[transition-state theory on HSE06-D3(BJ)//r²SCAN+rVV10] hydroxylated wurtzite ZnO(0001) (5.6 bridging OH/nm²), MoO2Cl2 adsorbed on a full inhibitor layer of butanethiol (bound by BuSH + OH* → C4H9S* + H2O; 5.5 per nm²), less one molecule per cell,, supercell area 1.44 nm², p_gas = 10 Pa (remark: not checked against measurements; it binds more strongly between the inhibitors; rates may be too high at low temperature; the polar slab has an unscreened field; with estimated vibrations): base-10 logarithm of the equilibrium fractional coverage of the intact adsorbate at 400 °C, without reactions = -9.8
[transition-state theory on rev-vdW-DF2//r²SCAN+rVV10 (no better than guessing on published processes)] bare Cu(111) versus hydroxylated wurtzite ZnO(0001), with 5.6 bridging OH per nm², initial uptake of (cyclopentadienyl)tris(dimethylamido)hafnium with no inhibitor, precursor gas at 10 Pa (remark: this method missed its lab check on sticking probabilities; first steps on ideal surfaces, not a film's selectivity; this approach missed its lab check on selectivity; uptake on Cu(111) may be too high): log10(R_Cu(111)/R_ZnO) for uptake at 150 °C = -1.6, log10(R_Cu(111)/R_ZnO) for uptake at 250 °C = -2.5, log10(R_Cu(111)/R_ZnO) for uptake at 350 °C = -3.1
[transition-state theory on HSE06-D3(BJ)//r²SCAN+rVV10] non-crystalline SiO2 with 4.1 surface OH groups per square nanometer, reaction [C4H12NSi]* + Ru(cymene)(chd) → [C4H12NSi]Ru(cymene)* + chd (Ru(cymene)(chd) = (1,3-cyclohexadiene)(p-cymene)ruthenium) at a full inhibitor layer of bis(dimethylamino)dimethylsilane (bound by SiMe2(NMe2)2 + H* → SiC4H12N* + C2H7N; 2.1 per nm²), supercell area 1.45 nm², p_gas = 10 Pa (remark: not checked against measurements; a spectator ligand has slipped on or left its metal; no saddle was found; one patch of a glass that a learned potential made; the products lie above the transition state; the slab has a lower form; with estimated vibrations): log10 of the net rate per site in s⁻¹ at 150 °C, for this reaction in the absence of competing ones = -28.2, log10 of the net rate per site in s⁻¹ at 250 °C, for this reaction in the absence of competing ones = -22.5, log10 of the net rate per site in s⁻¹ at 350 °C, for this reaction in the absence of competing ones = -18.7
[r²SCAN+rVV10] Ru(0001) (clean surface), reaction TiBr4 → TiBr3* + Br* at a full inhibitor layer of aniline (bound by aniline → C6H6N* + ½ H2; 1.9 per nm²), less one molecule per cell,, supercell area of 1.57 nm² (remark: not checked against measurements; from a constrained structure, not a true saddle): transition-state energy relative to the separated reactants = -4.21 eV, transition-state destabilization by the inhibitor (positive if raised), inhibited minus uninhibited surface at their respective best sites = 0.14 eV
[transition-state theory on r²SCAN+rVV10] Cu(111) (clean surface), reaction TiBr4 → TiBr3* + Br* at a full inhibitor layer of aniline (bound by aniline → C6H6N* + ½ H2; 5.4 per nm²), supercell area 1.48 nm², p_gas = 10 Pa (remark: not checked against measurements; a surface atom is drawn up, over an unknown barrier; from a constrained structure, not a true saddle; includes a rearrangement of the surface; the inhibitors move aside, over an unknown barrier; the top may be a constrained point on the way into the layer; the top of the way in, as none of the reaction's own was located; with estimated vibrations): log10 of the back-reaction rate constant in s⁻¹ at 400 °C = -2.0
[r²SCAN+rVV10] distorted cubic TaN(100), bare, full inhibitor layer of trimethoxy(propyl)silane (bound by Si(nPr)(OMe)3 → SiC6H15O3* + ½ H2), grafting density 1.3 molecules/nm², 1.54 nm² simulation cell (remark: its electronic state is in doubt): work function φ = 2.46 eV
[transition-state theory on HSE06-D3(BJ)//r²SCAN+rVV10] non-crystalline HfO2 with 6.7 surface OH groups per square nanometer, reaction O-[C2H6ClSi]* + HfCl4 → O-HfCl3* + [C2H6ClSi]Cl at a full inhibitor layer of dichlorodimethylsilane (bound by SiMe2Cl2 + H* → SiC2H6Cl* + HCl; 3.3 per nm²), supercell area 1.19 nm², p_gas = 10 Pa (remark: not checked against measurements; from a constrained structure, not a true saddle; one patch of a glass that a learned potential made; with estimated vibrations): log10 of the net rate per site in s⁻¹ at 150 °C, for this reaction in the absence of competing ones = -20.5, log10 of the net rate per site in s⁻¹ at 250 °C, for this reaction in the absence of competing ones = -16.8, log10 of the net rate per site in s⁻¹ at 350 °C, for this reaction in the absence of competing ones = -14.3
[transition-state theory on rev-vdW-DF2//r²SCAN+rVV10] silicon (100)-(2×1) surface in which every dimer carries one NH2 group and one hydrogen atom (NH2 always on the same side of the row), reaction Ru(tmm)(CO)3 → Ru(tmm)(CO)2* + CO (Ru(tmm)(CO)3 = tricarbonyl(trimethylenemethane)ruthenium) at a full inhibitor layer of butanethiol (bound by BuSH + NH2* → C4H9S* + NH3; 3.4 per nm²), supercell area 1.18 nm², p_gas = 10 Pa (remark: not checked against measurements; a higher saddle may lie on the way; with estimated vibrations): log10 of the net rate per site in s⁻¹ at 150 °C, for this reaction in the absence of competing ones = -24.6, log10 of the net rate per site in s⁻¹ at 250 °C, for this reaction in the absence of competing ones = -19.9, log10 of the net rate per site in s⁻¹ at 350 °C, for this reaction in the absence of competing ones = -16.7
[rev-vdW-DF2//r²SCAN+rVV10] hydroxylated monoclinic ZrO2(-111) with 4.5 bridging OH nm⁻², reaction O-H* + MoCl5 → O-MoCl4* + HCl at a full inhibitor layer of ethanol (bound by EtOH + OH* → C2H5O* + H2O; 4.5 per nm²), less one molecule per cell,, supercell area of 1.33 nm² (remark: not checked against measurements): transition-state energy relative to the separated reactants = -1.36 eV, surface reaction barrier starting from the adsorbed state = 0.13 eV, transition-state destabilization by the inhibitor (positive if raised), inhibited minus uninhibited surface at their respective best sites = 0.34 eV, energy change of reaction from isolated reactants to adsorbed products = -1.94 eV, energy of the separated products relative to the separated reactants = -1.61 eV
[r²SCAN+rVV10] bare WC(0001), ending in W, Mo(CO)6 adsorbed, 0.88 nm² cell: change in the surface-normal dipole moment per cell on adsorption, positive if its positive end is on the vacuum side = 0.06 e Å, adsorbate-induced work function shift = -0.12 eV, ZPVE contribution to the adsorption energy = -0.04 eV, ΔS_ads^harm at 250 °C, 1 bar = -251 J/(mol K)
[transition-state theory on optB88-vdW//r²SCAN+rVV10] bare Mo(110), H2 adsorbed on a full inhibitor layer of benzenethiol (bound by PhSH → C6H5S* + ½ H2; 2.0 per nm²), 1.54 nm² cell, gas at 10 Pa (remark: r2SCAN+rVV10 missed its lab check on layers' densities and losses; includes a rearrangement of the surface): base-10 logarithm of the equilibrium fractional coverage of the intact adsorbate at 250 °C, without reactions = -8.7
[transition-state theory on ωB97M-V//r²SCAN+rVV10] hexagonal-phase La2O3(0001) hydroxylated to 10.0 OH groups/nm², tricarbonyl(trimethylenemethane)ruthenium adsorbed on a full inhibitor layer of butanethiol (bound by BuSH + OH* → C4H9S* + H2O; 5.8 per nm²), less one molecule per cell,, supercell area of 1.20 nm² (remark: not checked against measurements; the slab has a lower form; the surface has many forms, and lower ones may exist; with estimated vibrations): activation energy for molecular desorption from the Arrhenius equation at 250 °C = 0.58 eV, log10(k_des/s⁻¹) for molecular desorption at 150 °C = 10.7, log10(k_des/s⁻¹) for molecular desorption at 250 °C = 12.0, log10(k_des/s⁻¹) for molecular desorption at 350 °C = 12.9
[transition-state theory on optB88-vdW//r²SCAN+rVV10] NiAl (110), bare, MoOCl4 adsorbed, supercell area 0.92 nm², p_gas = 10 Pa (remark: not checked against measurements): base-10 logarithm of the equilibrium fractional coverage of the intact adsorbate at 250 °C, without reactions = 0.0
[r²SCAN+rVV10] W(110) (clean surface), reaction [C4H9S]* + HfCl4 → Cl* + [C4H9S]HfCl3* at a full inhibitor layer of butanethiol (bound by BuSH → C4H9S* + ½ H2; 6.1 per nm²), less one molecule per cell,, supercell area of 1.48 nm² (remark: not checked against measurements; the reference layer relaxed to a lower form): energy change of reaction from isolated reactants to adsorbed products = -1.25 eV, energy of the separated products relative to the separated reactants = 1.69 eV
[transition-state theory on optB88-vdW//r²SCAN+rVV10] TiN (100), bare, Mo(CO)6 adsorbed on a full inhibitor layer of butyltrihydroxysilane (bound by Si(nBu)(OH)3 → SiC4H11O3* + ½ H2; 5.6 per nm²), supercell area of 1.78 nm² (remark: not checked against measurements; with estimated vibrations): log10(k_des/s⁻¹) for molecular desorption at 150 °C = 12.6
[transition-state theory on optB88-vdW//r²SCAN+rVV10 (no better than guessing on published processes)] bare Cu(111) versus amorphous HfO2 with 6.7 F per nm², initial uptake of methoxo(methyl)bis(methylcyclopentadienyl)hafnium with no inhibitor, precursor at 10 Pa (remark: r2SCAN+rVV10 missed its lab check on sticking probabilities; first steps on ideal surfaces, not a film's selectivity; one patch of a glass that a learned potential made; the limits are for a further step that takes 1 s or no time; the slab has a lower form; this approach missed its lab check on selectivity; uptake on Cu(111) may be too high; uptake on fluorinated HfO2 is rough): lower bound of log₁₀(rA/rB) with A = Cu(111) and B = fluorinated HfO2 at 150 °C = -10.3, lower bound of log₁₀(rA/rB) with A = Cu(111) and B = fluorinated HfO2 at 250 °C = -9.7, lower bound of log₁₀(rA/rB) with A = Cu(111) and B = fluorinated HfO2 at 350 °C = -9.2, upper limit of log₁₀ of R(Cu(111))/R(F-passivated HfO2) at T = 150 °C = -2.1, upper limit of log₁₀ of R(Cu(111))/R(F-passivated HfO2) at T = 250 °C = 3.1, upper limit of log₁₀ of R(Cu(111))/R(F-passivated HfO2) at T = 350 °C = 4.7